| crystal | space group | system | theory | remark | result |
|---|---|---|---|---|---|
| Mg<sub>10</sub>N<sub>4</sub>SeS<sub>3</sub> | P1 | - | PET-OMAD-S (machine-learned potential) | - | atomic volume 15 Å3/atom |
| Fr<sub>2</sub>AsOF<sub>5</sub> | I4mm | pressure: 4.5 GPa | HSE | doubtful: two programs disagree under PBEsol | distance from arsenic to the closest atom in its first coordination shell 1.648 Å |
| Fe<sub>2</sub>SrSe<sub>6</sub> | P-31m | pressure: 1 GPa | GGA-PBEsol | doubtful: the cells may differ in a second way, such as a distortion that only some of them made, so their differences needn't come from the stated change | lattice parameter along the a axis 6.633 Å; unit-cell parameter c 5.174 Å; mass per unit volume 5.670 g cm⁻³; mean nearest-neighbour (NN) spacing 2.457 Å; distance from iron to the closest atom in its first coordination shell 2.382 Å; longest Fe–neighbour distance in the first coordination sphere 2.382 Å |
| Ni<sub>2</sub>Ag<sub>7</sub> | Fmmm | - | PET-OMat-S (machine-learned potential) | - | θ<sub>D</sub> from elastic constants 228.4 K |